Simulation summary

- NaBa3SbO6 in R-3c, neutral O vacancy, 44-atom cell, from the pure elements: r2SCAN E_f 4.5 eV
- zirconium selenide ZrSe2 in P6_3/mmc, No. 194, neutral vacant zirconium site (site 2 of 2), 36-site supercell, μ_Se at the Se-rich limit: r²SCAN+D3(BJ) E_f 0.9 eV
- strontium iron iridium silicide Sr4Fe3IrSi4 in P-4m2, No. 115, neutral vacant iron site (site 3 of 3), 24-atom supercell, elemental reference states: LDA (remark: doubtful: it includes the strain energy of another functional's geometry) E_f 1.3 eV
- Ga3Al5P6As2 in Pm, neutral P vacancy (site 1 of 6), 32-atom cell, from the pure elements: PBEsol E_f 3.9 eV
- cadmium zinc tin oxide CdZn3Sn2O8 in R-3m, No. 166, neutral cadmium antisite on the zinc site, 28-atom supercell, elemental reference states: r2SCAN E_f 0.9 eV
- Zr4CoNi intermetallic in I422, No. 97, neutral vacant zirconium site, 24-atom supercell, elemental reference states: N12 (remark: doubtful: it includes the strain energy of another functional's geometry) E_f 2.9 eV
- YGaF6 in Fm-3m, neutral Ga vacancy, 32-atom cell, from the pure elements: r2SCAN E_f 16.6 eV
- Ga5Al3N6As2 in P3m1, neutral As-on-Ga antisite (site 5 of 5), 48-atom cell, from the pure elements: PBEsol (remark: doubtful) E_f 2.4 eV